| compound | symmetry | method | remark | result |
|---|---|---|---|---|
| La4O3Se | Pm-3m | WC | - | mean atomic volume 20.1 Å³ per atom |
| AgSn2Y | P4/mmm | DFT-r2SCAN | without LO-TO splitting | highest Γ-point phonon frequency 187 cm-1 |